According to DFT-LDA, the (101) facet of intermetallic BaPt2Al2 in I4/mmm (8.0 Å film) (remark: doubtful: it includes the strain energy of another functional's geometry) has an E_surf of 1.17 J m-2.

According to DFT-LDA, the (100) facet of MnPt7Si2 (manganese platinum silicide) in I4/mmm (5.9 Å film) (remark: not the ground state; doubtful: it includes the strain energy of another functional's geometry) has an E_surf of 2.38 J m-2.

According to r²SCAN, the (11-20) facet of intermetallic Co2AgAl in P-6m2 (5.3 Å film) has an E_surf of 1.47 J m-2.

At the optB86b-vdW level, the (11-20) facet of Hf2AlN MAX phase in P6_3/mmc (7.9 Å film) (remark: doubtful: it includes the strain energy of another functional's geometry) shows an E_surf of 2.37 J m-2.

At the GGA-PBEsol level, the (001) facet of samarium orthovanadate in I4_1/a (11.3 Å film) shows an E_surf of 0.67 J m-2.

According to PET-MAD-S 1.6 (machine-learned potential), the (10-10) facet of intermetallic ScTi2Zn6 in P6/mmm (19.1 Å film) has an E_surf of 1.69 J m-2.

At the r²SCAN level, the (110) surface of Ti2ZnAl in P4/mmm (9.9 Å film) shows an E_surf of 1.85 J m-2.

According to GGA-PBEsol, the (11-20) facet of InAl3As2Sb2 in P3m1 (6.4 Å film) has an E_surf of 0.52 J m-2.

According to HSE, the (001) facet of YAuSi (yttrium gold silicide) in Pnma (3.9 Å film) (remark: doubtful: it includes the strain energy of another functional's geometry) has an E_surf of 1.46 J m-2.

At the vdW-DF3-opt1 level, the (11-20) facet of Mo4GaGeC2 in P-6m2 (7.7 Å film) (remark: doubtful: it includes the strain energy of another functional's geometry) shows an E_surf of 2.42 J m-2.

At the GGA-PBEsol level, the (10-10) facet of V3Mo3Si2 (vanadium molybdenum silicide) in R32 (7.8 Å film) shows an E_surf of 3.10 J m-2.

According to optB86b-vdW, the (001) facet of B1 plutonium antimonide (6.1 Å film) (remark: doubtful: it includes the strain energy of another functional's geometry) has an E_surf of 0.83 J m-2.

According to HSE, the (11-20) facet of intermetallic Ba2RhNi2 in R-3m (8.5 Å film) (remark: doubtful: it includes the strain energy of another functional's geometry) has an E_surf of 0.75 J m-2.

At the DFT-LDA level, the (11-20) facet of GaAl3P3As in P3m1 (7.8 Å film) (remark: doubtful: it includes the strain energy of another functional's geometry) shows an E_surf of 0.91 J m-2.

According to GGA-PBEsol, the (001) facet of intermetallic Ti2CuAl in P2_1/m (15.0 Å film) has an E_surf of 2.55 J m-2.

At the r2SCAN+SOC level, the (001) surface of BaPt4Si4 in I4/m (4.6 Å film) (remark: doubtful: it includes the strain energy of another functional's geometry) shows an E_surf of 1.09 J m-2.

At the DFT-LDA level, the (001) facet of intermetallic W2Mo in Cmcm (4.5 Å film) (remark: doubtful: it includes the strain energy of another functional's geometry) shows an E_surf of 3.52 J m-2.

According to HSE, the (010) facet of CdSiN2 in Pna2_1 (6.7 Å film) has an E_surf of 1.80 J m-2.

According to GGA-PBEsol, the (100) surface of KHSe3 in P-1 (6.3 Å film) has an E_surf of 0.19 J m-2.

According to HSE12, the (101) facet of intermetallic Ta2W3 in P4/mmm (12.5 Å film) (remark: doubtful: it includes the strain energy of another functional's geometry) has an E_surf of 4.02 J m-2.

At the r2SCAN+SOC level, the (110) facet of intermetallic ScHfRhZn in P4mm (9.1 Å film) shows an E_surf of 1.56 J m-2.

At the PET-OMat-S+D3(BJ) (machine-learned potential) level, the (010) facet of Sm2OS2 in P2_1/c (3.5 Å film) shows an E_surf of 0.81 J m-2.

At the EAM (force field) level, the (001) facet of intermetallic Fe4Pd4Ni in I4/mmm (5.4 Å film) shows an E_surf of 1.72 J m-2.

At the GGA-PBEsol level, the (101) facet of intermetallic Y5Au4Al in P4/mmm (13.9 Å film) shows an E_surf of 1.45 J m-2.